Computed values

Within r²SCAN+SOC, Ba2I2SSe [C2, #5] is found to have a ΔH_mix relative to BaSI (C2/m) and BaSeI (C2/m) of 8.547 meV/atom.